Calculated properties

When Sr2NiAl [R3m, No. 160] is calculated with r2SCAN, the atomic volume is 32.6 Å³/atom. We ran PET-OMAD-S (machine-learned potential) on Nb2Ru [I4/mmm, No. 139] (remark: without LO-TO splitting) and found that its highest optical phonon frequency at Γ is 242 1/cm. When BaCdH2O2F2 [Pm, No. 6] is calculated with PBEsol (remark: doubtful), the harmonic mean of the directional hole effective masses is 2.548 m0. When ScAgCuIn [F-43m] (-2% biaxial strain in the (001) plane) is calculated with PBEsol, the near-Fermi-level density of states (DOS, window half-width ≈ 0.2 eV) is 0.377 states/eV per atom, the average vF is 5.873 10⁵ m/s, the strain energy is 3.554 meV atom⁻¹ and the mean biaxial stress (tension positive) is -1.379 GPa.